DFT results

We ran DFT (r2SCAN) on MgTa4Ir5 [P4/mmm] and found that its mean interband ε2 from 800 to 2500 nm is 16.
When Hf2Rh3Sn [No. 164] is calculated with DFT (r2SCAN), the mean interband ε2 from 800 to 2500 nm is 26.
We ran DFT (r2SCAN) on Ti3Mn [No. 63] and found that its mean interband ε2 from 800 to 2500 nm is 36.
When MgTi4Ni5 [No. 123] is calculated with DFT (r2SCAN), the mean interband ε2 from 800 to 2500 nm is 27.